{"compound": "Bi3SbS2Te3Se", "space_group": "Cm, No. 8", "method": "r2SCAN+rVV10", "mixing energy relative to Bi3SbS2Te4 and Bi3SbS2Se4 in the Cm structure [meV/atom]": 7.988}